PbSi₂Ge₃ (#156), on the lattice of SnSi2Ge3 by DFT (PBE) => average nearest-neighbor distance 2.442 Å, average nearest-neighbor distance at the 4-coordinate Pb site 2.653 Å
Nb2VRe (P2/m), +2% uniaxial strain along [010], other dimensions held by DFT (PBEsol) => average nearest-neighbor distance 2.696 Å, shortest bond length from Re to its first coordination sphere 2.699 Å, largest Re–ligand distance in the first coordination shell 2.755 Å
spinel Co₃O₄, +2.4% biaxial strain in the (111) plane, other dimensions held by DFT (PBEsol) => average nearest-neighbor distance 1.924 Å, shortest bond length from O to its first coordination sphere 1.923 Å, largest O–ligand distance in the first coordination shell 1.940 Å
HfIr₂NiSi₄ (#6), +1.6% biaxial strain in the (010) plane, other dimensions held by DFT (PBE) => average nearest-neighbor distance 2.409 Å, shortest bond length from Hf to its first coordination sphere 2.662 Å, largest Hf–ligand distance in the first coordination shell 3.207 Å
PbP, sheet by DFT (PBEsol) => average nearest-neighbor distance 2.623 Å, thickness d from the bottommost to the topmost atom 5.872 Å, a-axis lattice constant 4.020 Å, cell length b 24.04 Å, average nearest-neighbor distance at the 4-coordinate Pb site 2.719 Å
ZrFe6Ge6 (P6/mmm), +3% shear strain between [1-100] and [11-20] by DFT (PBE) => average nearest-neighbor distance 2.521 Å, shortest bond length from Ge to its first coordination sphere 2.481 Å, largest Ge–ligand distance in the first coordination shell 2.771 Å
NaFeO2 (C2/m) by DFT (PBEsol) (remark: doubtful) => average nearest-neighbor distance 2.086 Å
Ba₂TiTaO₆ (#123), +2.4% biaxial strain in the (100) plane, other dimensions held by DFT (PBEsol) => average nearest-neighbor distance 2.189 Å, shortest bond length from O to its first coordination sphere 2.019 Å, largest O–ligand distance in the first coordination shell 2.115 Å
FeAl₂ (#139), on the lattice of RuAl2 by DFT (PBEsol) => average nearest-neighbor distance 2.564 Å, average nearest-neighbor distance at the 14-coordinate Fe site 2.772 Å
Hg6SSe2Te3 (P3m1), +3.6% shear strain between [0001] and [1-100] by r2SCAN meta-GGA => average nearest-neighbor distance 2.706 Å, shortest bond length from Te to its first coordination sphere 2.797 Å, largest Te–ligand distance in the first coordination shell 2.844 Å
Sc₂LaAlO₆ (#146), on the lattice of Sc2InAlO6 by r2SCAN meta-GGA => average nearest-neighbor distance 1.970 Å, average nearest-neighbor distance at the 6-coordinate La site 2.493 Å
GaN (#225), on the lattice of ScN by DFT (PBEsol) => average nearest-neighbor distance 2.236 Å, average nearest-neighbor distance at the 6-coordinate Ga site 2.236 Å
SnTiO₃, freestanding sheet by DFT (PBEsol) => average nearest-neighbor distance 1.989 Å, thickness d from the bottommost to the topmost atom 4.377 Å, a-axis lattice constant 5.076 Å, average nearest-neighbor distance at the 6-coordinate Ti site 1.953 Å
HfZrSiGe (Pmma), on the lattice of HfTiSiGe by DFT (PBE) => average nearest-neighbor distance 2.698 Å, average nearest-neighbor distance at the 12-coordinate Zr site 2.909 Å
ilmenite-type ZnSnO₃ (#148), +1.5% biaxial strain in the (0001) plane, other dimensions held by DFT (PBEsol) => average nearest-neighbor distance 2.053 Å, shortest bond length from Sn to its first coordination sphere 2.070 Å, largest Sn–ligand distance in the first coordination shell 2.140 Å
ordered LiCd₀.₅Zn₀.₅F₃ (#146), +2.4% uniaxial strain along [11-20], other dimensions held by DFT (PBEsol) => average nearest-neighbor distance 1.986 Å, shortest bond length from Zn to its first coordination sphere 2.013 Å, largest Zn–ligand distance in the first coordination shell 2.099 Å
AlBNAs (#160), on the lattice of AlBNP by DFT (PBEsol) => average nearest-neighbor distance 1.754 Å, average nearest-neighbor distance at the 3-coordinate As site 1.999 Å
Ni3Cu3Sn2 (Pm), -3% uniaxial strain along [100], other dimensions held by DFT (PBE) => average nearest-neighbor distance 2.546 Å, shortest bond length from Cu to its first coordination sphere 2.517 Å, largest Cu–ligand distance in the first coordination shell 2.793 Å
HAlO₂ (#62), on the lattice of HGaO2 by DFT (PBEsol) => average nearest-neighbor distance 1.418 Å, average nearest-neighbor distance at the 6-coordinate Al site 1.977 Å
B₂NP (#8), +1.5% biaxial strain in the (001) plane, other dimensions held by DFT (PBEsol) => average nearest-neighbor distance 1.703 Å, shortest bond length from B to its first coordination sphere 1.547 Å, largest B–ligand distance in the first coordination shell 1.945 Å
ordered TiTe₀.₂₅S₀.₇₅ (#187), +3% shear strain between [1-100] and [11-20] by r2SCAN meta-GGA => average nearest-neighbor distance 2.512 Å, shortest bond length from Ti to its first coordination sphere 2.466 Å, largest Ti–ligand distance in the first coordination shell 2.780 Å
PbO, freestanding sheet, +0.5% biaxial strain in its plane by DFT (PBEsol) => average nearest-neighbor distance 2.228 Å, thickness d from the bottommost to the topmost atom 2.702 Å, shortest bond length from Pb to its first coordination sphere 2.228 Å, largest Pb–ligand distance in the first coordination shell 2.472 Å
rock salt InAs, +1.6% uniaxial strain along [110], other dimensions held by DFT (PBEsol) => average nearest-neighbor distance 2.827 Å, shortest bond length from In to its first coordination sphere 2.827 Å, largest In–ligand distance in the first coordination shell 2.850 Å
TiSnS4, sheet, +3% uniaxial strain along a shortest lattice vector, other dimensions held by DFT (PBE) => average nearest-neighbor distance 2.497 Å, thickness d from the bottommost to the topmost atom 2.861 Å, shortest bond length from Ti to its first coordination sphere 2.476 Å, largest Ti–ligand distance in the first coordination shell 2.492 Å
SnLa₂TiO₆ (#148), on the lattice of ZnLa2TiO6 by r2SCAN meta-GGA => average nearest-neighbor distance 2.012 Å, average nearest-neighbor distance at the 6-coordinate Sn site 2.197 Å
ordered Ga₀.₂Al₀.₈As (#160), +1% biaxial strain in the (11-20) plane, other dimensions held by DFT (PBEsol) => average nearest-neighbor distance 2.471 Å, shortest bond length from As to its first coordination sphere 2.470 Å, largest As–ligand distance in the first coordination shell 2.482 Å
Nb₂O₅ (#11) by PBE+D3(BJ) (remark: doubtful) => average nearest-neighbor distance 1.844 Å, shortest Nb nearest-neighbor distance 1.717 Å
BaSrTi2O6 (Amm2), +3% uniaxial strain along [010], other dimensions held by DFT (PBE) => average nearest-neighbor distance 2.086 Å, shortest bond length from Ba to its first coordination sphere 2.804 Å, largest Ba–ligand distance in the first coordination shell 2.977 Å
TaNb₂WB₄ (#160), on the lattice of TaNb2WC4 by DFT (PBE) => average nearest-neighbor distance 2.221 Å, average nearest-neighbor distance at the 6-coordinate B site 2.228 Å
diamond (C), +3% biaxial strain in the (110) plane, other dimensions held by DFT (PBE) => average nearest-neighbor distance 1.562 Å, shortest bond length from C to its first coordination sphere 1.562 Å, largest C–ligand distance in the first coordination shell 1.593 Å
SnGe (Pmm2), -3% uniaxial strain along [010], other dimensions held by DFT (PBE) => average nearest-neighbor distance 2.629 Å, shortest bond length from Sn to its first coordination sphere 2.649 Å, largest Sn–ligand distance in the first coordination shell 2.800 Å
beta-K₂CO₃, +1.5% uniaxial strain along [010], other dimensions held by r2SCAN meta-GGA => average nearest-neighbor distance 1.777 Å, shortest bond length from O to its first coordination sphere 1.298 Å, largest O–ligand distance in the first coordination shell 1.299 Å